Computed values

Q: What does r²SCAN give for an O atom (bonded to 2 In, 1 Ga and 1 Zn; to 2 In and 2 Zn without the defect; 2.20 Å from the defect) at an O vacancy (charge 0; the missing O was bonded to 2 In and 1 Ga; nearest metals In at 1.7 Å, In at 1.8 Å, Ga at 2.2 Å, Ga at 2.9 Å and In at 3.4 Å) in amorphous InGaZnO4 of low density (5.24 g/cm³) (remark: not checked against measurements; a learned potential made the glass; with the core hole its sign may differ)?
A: The initial-state O 1s binding energy relative to the average for oxygen in the defect-free film is -0.22 eV and the initial-state O 1s core-level shift (CLS) from the same atom's binding energy in the pristine structure is 0.02 eV.

Task: estimate the harmonic transition-state theory on RPBE//rev-vdW-DF2 result for the reaction Mo((CH3)3CN)2(N(CH3)2)2* → Mo((CH3)3CN)2(N(CH3)2)* + N(CH3)2* on Mo(110) precovered with 3.4 N(CH3)2 per nm² (A = 1.75 nm²) (remark: may be too fast, as any rise to the separated fragments isn't counted; the reactant is unbound in this method, so this means little).
Answer: log10 of the forward rate coefficient in s⁻¹ at 200 °C -45.8, log10 of the forward rate coefficient in s⁻¹ at 300 °C -36.7 and log10 of the forward rate coefficient in s⁻¹ at 400 °C -30.4

Task: estimate the transition-state theory on rev-vdW-DF2//r2SCAN+rVV10 result for the reaction Mo(CO)6 → Mo(CO)5* + CO at a full inhibitor layer of methanesulfonic acid (bound by MeSO3H + OH* → CH3SO3* + H2O; 3.4 per nm²) on a-SiO2 with a surface OH coverage of 4.1 per nm² (1.45 nm² supercell, gas pressure 10 Pa) (remark: not checked against measurements; one patch of a glass that a learned potential made; the slab has a lower form; with estimated vibrations).
Answer: decadic logarithm of the rate coefficient in s⁻¹ for reaction out of the adsorbed state at 250 °C -8.5

Q: What does transition-state theory on optB88-vdW//r2SCAN+rVV10 give for the reaction SiMe3(OMe) → SiMe3* + OMe* (with further changes of bonds; SiMe3(OMe) = methoxytrimethylsilane) on amorphous HfO2 with 6.7 OH per nm² (1.19 nm² cell, gas at 10 Pa) (remark: r2SCAN+rVV10 missed its lab check on sticking probabilities; a lower path may exist; one patch of a glass that a learned potential made; with estimated vibrations)?
A: The decadic logarithm of the rate coefficient in s⁻¹ for reaction out of the adsorbed state at 250 °C is -2.2.